Simulation summary

Compound, Symmetry, Theory, Energy of formation [eV/atom]
NdCeCs2S4, "P-3m1, no. 164", r2SCAN+rVV10, -2.13
HfFe6Ge6, Immm, DFT (r2SCAN), -0.16
Cu2EuCa2O4Cl2, "I4/mmm, no. 139", DFT (r2SCAN), -2.25
In2Au4ScLa, "R-3m, no. 166", DFT (r2SCAN), -0.73
Mo3K2CsF12, "R-3m, no. 166", r2SCAN+U, -2.88
Co2OF3, "Cmcm, no. 63", r2SCAN+U, -1.97
CdLiSI, "R3m, no. 160", r2SCAN+rVV10, -1.03
Nb15W, Cmmm, DFT (r2SCAN), 0.00
Ga2PdY8, "C2/m, no. 12", DFT (r2SCAN), -0.39
(NH4)2HgCl4·H2O, "Pbam, no. 55", r2SCAN+rVV10, -0.79
VP2O4Cl7, "P-1, no. 2", r2SCAN+rVV10, -1.59
TlNaCl4, "I41/a, no. 88", r2SCAN+rVV10, -1.33